Simulation summary

orthorhombic SrLaRh2In4 [Amm2, #38] by r2SCAN → interband ε2 at 3 eV 13, interband ε2 at 5 eV 6.8
Hf4Ge2CN [P-3m1] by r2SCAN → interband ε2 at 0.5 eV 46, interband ε2 at 0.75 eV 35, interband ε2 at 1 eV 26, interband ε2 at 1.25 eV 22, interband ε2 at 1.5 eV 19, interband ε2 at 2 eV 17
NiSnAs [Pmn21] by r2SCAN → interband ε2 at 0.5 eV 22, interband ε2 at 0.75 eV 26, interband ε2 at 1 eV 23, interband ε2 at 1.25 eV 29, interband ε2 at 1.5 eV 36, interband ε2 at 2 eV 32
PdAg3 [Pm-3m] by r2SCAN → interband ε2 at 3 eV 8.5, interband ε2 at 5 eV 3.7
hexagonal HoCo6Ge6 [P6/mmm, #191] by r2SCAN → interband ε2 at 3 eV 14, interband ε2 at 5 eV 14
tetragonal Cs3Au2I7 [I4/mmm, #139] by r²SCAN+rVV10 → interband ε2 at 0.5 eV 4.5, interband ε2 at 0.75 eV 2.9, interband ε2 at 1 eV 3.4, interband ε2 at 1.25 eV 5.3, interband ε2 at 1.5 eV 5.7, interband ε2 at 2 eV 3.4
ZrPdGa [P63/mmc] by r2SCAN → interband ε2 at 3 eV 13, interband ε2 at 5 eV 9.2
orthorhombic La2Ni3Ge5 [Ibam, #72] by r2SCAN → interband ε2 at 3 eV 14, interband ε2 at 5 eV 11
monoclinic La3Pt4Al7 [C2/m, #12] by r2SCAN → interband ε2 at 0.5 eV 77, interband ε2 at 0.75 eV 56, interband ε2 at 1 eV 43, interband ε2 at 1.25 eV 38, interband ε2 at 1.5 eV 31, interband ε2 at 2 eV 19
hexagonal ScMgAl [P6_3/mmc, #194] by r2SCAN → interband ε2 at 3 eV 14, interband ε2 at 5 eV 7.0
MgCu2Au2 [C2/m] by r2SCAN → interband ε2 at 0.5 eV 44, interband ε2 at 0.75 eV 30, interband ε2 at 1 eV 28, interband ε2 at 1.25 eV 17, interband ε2 at 1.5 eV 10, interband ε2 at 2 eV 4.7
hexagonal SrIr3Cu2 [P6/mmm, #191] by r2SCAN → interband ε2 at 0.5 eV 80, interband ε2 at 0.75 eV 67, interband ε2 at 1 eV 44, interband ε2 at 1.25 eV 56, interband ε2 at 1.5 eV 44, interband ε2 at 2 eV 24
orthorhombic Nb12PtIn3 [Pmmm, #47] by r2SCAN → interband ε2 at 0.5 eV 141, interband ε2 at 0.75 eV 64, interband ε2 at 1 eV 46, interband ε2 at 1.25 eV 41, interband ε2 at 1.5 eV 36, interband ε2 at 2 eV 31
orthorhombic Rh6ZnGa5 [Cmmm, #65] by r2SCAN → interband ε2 at 3 eV 13, interband ε2 at 5 eV 4.3
hexagonal ScNb4S8 [P6_3/mmc, #194] by r2SCAN → interband ε2 at 3 eV 9.1, interband ε2 at 5 eV 11
trigonal GeSb4Se4 [P-3m1, #164] by r²SCAN+rVV10 → interband ε2 at 0.5 eV 15, interband ε2 at 0.75 eV 16, interband ε2 at 1 eV 18, interband ε2 at 1.25 eV 18, interband ε2 at 1.5 eV 23, interband ε2 at 2 eV 40
monoclinic Sr2AgSi2 [C2/m, #12] by r2SCAN → interband ε2 at 3 eV 12, interband ε2 at 5 eV 6.1
orthorhombic MgNi2Ge [Cmcm, #63] by r2SCAN → interband ε2 at 0.5 eV 44, interband ε2 at 0.75 eV 33, interband ε2 at 1 eV 34, interband ε2 at 1.25 eV 31, interband ε2 at 1.5 eV 23, interband ε2 at 2 eV 20
orthorhombic MgCu3Si2 [Immm, #71] by r2SCAN → interband ε2 at 3 eV 21, interband ε2 at 5 eV 6.0
rhombohedral Mg4NiAu2 [R-3m, #166] by r2SCAN → interband ε2 at 3 eV 10, interband ε2 at 5 eV 4.2
rhombohedral Ag3Bi3SnSe8 [R-3m, #166] by r²SCAN+rVV10 → interband ε2 at 3 eV 26, interband ε2 at 5 eV 4.6
tetragonal CaRuSb [P4/nmm, #129] by r2SCAN → interband ε2 at 3 eV 4.9, interband ε2 at 5 eV 8.4
Chevrel phase InMo6Se8 [R-3] by r2SCAN → interband ε2 at 0.5 eV 25, interband ε2 at 0.75 eV 14, interband ε2 at 1 eV 6.3, interband ε2 at 1.25 eV 4.6, interband ε2 at 1.5 eV 3.9, interband ε2 at 2 eV 11
Zr5RhZn4 [P4/mmm] by r2SCAN → interband ε2 at 0.5 eV 52, interband ε2 at 0.75 eV 44, interband ε2 at 1 eV 36, interband ε2 at 1.25 eV 30, interband ε2 at 1.5 eV 26, interband ε2 at 2 eV 25
monoclinic La2Os2Ge2C [C2/m, #12] by r2SCAN → interband ε2 at 3 eV 14, interband ε2 at 5 eV 9.4
Hf8Si [I4/mmm] by r2SCAN → interband ε2 at 3 eV 14, interband ε2 at 5 eV 9.9
hexagonal ScNbC2 [P6_3/mmc, #194] by r2SCAN → interband ε2 at 0.5 eV 29, interband ε2 at 0.75 eV 29, interband ε2 at 1 eV 29, interband ε2 at 1.25 eV 30, interband ε2 at 1.5 eV 25, interband ε2 at 2 eV 14
tetragonal MgMoRh2 [P4/mmm, #123] by r2SCAN → interband ε2 at 3 eV 18, interband ε2 at 5 eV 7.7
SmPdIn [P-62m] by r2SCAN → interband ε2 at 0.5 eV 42, interband ε2 at 0.75 eV 29, interband ε2 at 1 eV 27, interband ε2 at 1.25 eV 26, interband ε2 at 1.5 eV 18, interband ε2 at 2 eV 17
monoclinic RhIrZn2 [Cm, #8] by r2SCAN → interband ε2 at 3 eV 14, interband ε2 at 5 eV 7.1
La2CuN [Cmcm] by r2SCAN → interband ε2 at 0.5 eV 34, interband ε2 at 0.75 eV 17, interband ε2 at 1 eV 14, interband ε2 at 1.25 eV 13, interband ε2 at 1.5 eV 12, interband ε2 at 2 eV 10
tetragonal YPd7Ge2 [I4/mmm, #139] by r2SCAN → interband ε2 at 0.5 eV 54, interband ε2 at 0.75 eV 34, interband ε2 at 1 eV 18, interband ε2 at 1.25 eV 15, interband ε2 at 1.5 eV 20, interband ε2 at 2 eV 24